Simulation summary

* MgCu2 (Fd-3m): DFT (r2SCAN) SC transition temperature (mu star = 0.10) 0.00 K, SC transition temperature (mu star = 0.16) 0.00 K
* SrAgVO<sub>4</sub> (No. 11): DFT (r2SCAN) (remark: has imaginary modes) min. phonon freq. (imag. as negative) -39 1/cm, upper limit of the phonon spectrum 921 1/cm, frequency of the highest longitudinal optical (LO) mode at the Γ point 921 1/cm
* arsenopyrite-type RuSbTe (P21/c): DFT (r2SCAN) (remark: without LO-TO splitting) ω<sub>max</sub>(Γ) 253 1/cm
* Ba(ClO3)2 (Fdd2): DFT (r2SCAN) specific heat at constant volume at 298 K 0.532 kJ/(kg K)